Q: What does r²SCAN give for ZnAl2Se3S (P1)?
A: The second-order elastic constant C45 is -0.1 GPa, the second-order elastic constant C46 is 0.1 GPa and the second-order elastic constant C56 is 0.4 GPa.

Task: estimate the r²SCAN+rVV10 result for C16H22O14P4Pr2 (P-1).
Answer: second-order elastic constant C45 -2.8 GPa, second-order elastic constant C46 -0.3 GPa and second-order elastic constant C56 -1.0 GPa

Q: What does r²SCAN+U give for V3Si2O8 (Pc)?
A: The second-order elastic constant C44 is 93.1 GPa, the second-order elastic constant C55 is 92.3 GPa, the second-order elastic constant C66 is 100 GPa, the second-order elastic constant C15 is -1.0 GPa, the second-order elastic constant C25 is 2.8 GPa and the second-order elastic constant C35 is 17.1 GPa.

Task: estimate the r²SCAN result for Dy2Fe12P7 (dysprosium iron phosphide) (Pm).
Answer: second-order elastic constant C44 88.6 GPa, second-order elastic constant C55 83.3 GPa, second-order elastic constant C66 89.8 GPa, second-order elastic constant C15 -4.2 GPa, second-order elastic constant C25 4.5 GPa and second-order elastic constant C35 1.0 GPa

Task: estimate the r²SCAN+U result for FeV5O12 (iron vanadium oxide) (P1).
Answer: second-order elastic constant C45 -2.3 GPa, second-order elastic constant C46 -3.3 GPa and second-order elastic constant C56 0.6 GPa

Task: estimate the r²SCAN result for Zr2TiSnO8 (zirconium titanium tin oxide) (P2).
Answer: second-order elastic constant C11 302 GPa, second-order elastic constant C12 167 GPa, second-order elastic constant C13 170 GPa, second-order elastic constant C22 248 GPa, second-order elastic constant C23 96.1 GPa and second-order elastic constant C33 319 GPa

Q: What does r²SCAN give for the Ba-Ir-Al compound Ba2Ir2Al3 (C2/m)?
A: The second-order elastic constant C11 is 103 GPa, the second-order elastic constant C12 is 45.0 GPa, the second-order elastic constant C13 is 38.0 GPa, the second-order elastic constant C22 is 133 GPa, the second-order elastic constant C23 is 71.7 GPa and the second-order elastic constant C33 is 140 GPa.

Task: estimate the r²SCAN result for AgBiIn4S8 (silver bismuth indium sulfide) (R3m).
Answer: second-order elastic constant C11 98.7 GPa, second-order elastic constant C12 52.5 GPa, second-order elastic constant C13 49.6 GPa, second-order elastic constant C33 103 GPa, second-order elastic constant C44 17.6 GPa and second-order elastic constant C14 9.0 GPa